Simulation summary

According to r2SCAN, interstitial O near the SiO₂/Si₀.₇₅Ge₀.₂₅(110) interface, with Si₀.₇₅Ge₀.₂₅ strained to match Si (9.2 Å into the Si0.75Ge0.25 from interface 2, bonded to 2 Si at charge 0) (remark: one site in one model; shallow levels aren't counted) has a stable charge state across the Si₀.₇₅Ge₀.₂₅ band gap of 0.00 e.